DFT results

scalar-relativistic r2SCAN run on pair of neutral Hf and W atoms in vacuum, lowest unrestricted SCF solution located finished: 2M_S at R = 0.4 Å = 2, 2M_S at R = 0.45 Å = 2, 2M_S at R = 0.6 Å = 0.00, 2M_S at R = 0.7 Å = 0.00, 2M_S at R = 0.8 Å = 0.00, 2M_S at R = 0.9 Å = 0.00